Crystal; System; Method; Remark; Result
clean (100) surface of TiN; "reaction Ru(PhEt)(Et-chd) → Ru(PhEt)* + Et-chd* (Ru(PhEt)(Et-chd) = (1-ethyl-1,4-cyclohexadiene)(ethylbenzene)ruthenium) at a full inhibitor layer of trimethoxy(propyl)silane (bound by Si(nPr)(OMe)3 → SiC5H13O2* + CH3O*; 1.7 per nm²), less one molecule per cell,, 1.78 nm² cell, gas at 10 Pa"; transition-state theory on r2SCAN+rVV10; "not checked against measurements; a by-product's leaving isn't counted; from a constrained structure, not a true saddle; the top may be a constrained point on the way into the layer; with estimated vibrations"; "base-10 logarithm of the per-site net rate in s⁻¹ at 150 °C, assuming no competing reactions -1.8; base-10 logarithm of the per-site net rate in s⁻¹ at 250 °C, assuming no competing reactions -1.7; base-10 logarithm of the per-site net rate in s⁻¹ at 350 °C, assuming no competing reactions -1.6"
amorphous HfO₂ film surface with an areal OH density of 6.7/nm²; "tetrakis(dimethylamido)hafnium adsorbed on a full inhibitor layer of butanoic acid (bound by nPrCOOH + OH* → C4H7O2* + H2O; 5.0 per nm²), less one molecule per cell,, 1.19 nm² cell"; HSE06-D3(BJ)//r2SCAN+rVV10; "not checked against measurements; one patch of a glass that a learned potential made"; molecular E_ads, negative for exothermic adsorption -0.90 eV
methylated amorphous SiO₂ with 2.8 Si-CH₃/nm² and 1.4 OH/nm² (model of SiOCH); "reaction [C7H18NO2Si]* + Ru(tmm)(CO)3 → [C7H18NO2Si]Ru(tmm)(CO)2* + CO (Ru(tmm)(CO)3 = tricarbonyl(trimethylenemethane)ruthenium) at a full inhibitor layer of (3-aminopropyl)triethoxysilane (bound by APTES + H* → SiC7H18NO2* + C2H6O; 0.7 per nm²), 1.45 nm² cell, gas at 10 Pa"; transition-state theory on ωB97M-V//r2SCAN+rVV10; "not checked against measurements; an unconfirmed saddle; one patch of a glass that a learned potential made; the slab may have a lower form; with estimated vibrations"; "activation energy of the reaction from the adsorbed state, from the local Arrhenius slope at 250 °C 1.83 eV; log10[k(250 °C)/s⁻¹] for the adsorbed precursor state reacting -4.6; log10 kr (reverse reaction, kr in s⁻¹) at 250 °C 1.1; log10 of the reaction probability per surface collision at 250 °C -16.3"
bare Ru(0001); "TiBr4 adsorbed on a full inhibitor layer of (dimethylamino)trimethylsilane (bound by SiMe3(NMe2) → SiC5H14N* + ½ H2; 1.9 per nm²), 1.57 nm² cell"; transition-state theory on r2SCAN+rVV10; "not checked against measurements; it binds more strongly between the inhibitors; the adsorbed precursor is ionized, so this holds only at about one per cell; with estimated vibrations"; "Arrhenius Ea for molecular desorption at 400 °C 0.83 eV; log10 of the pre-exponential for desorption of the adsorbed molecule without reaction, in s⁻¹, at 400 °C 16.8; log10(k_des/s⁻¹) for molecular desorption at 250 °C 8.7; log10(k_des/s⁻¹) for molecular desorption at 400 °C 10.5; log10(k_des/s⁻¹) for molecular desorption at 550 °C 11.6"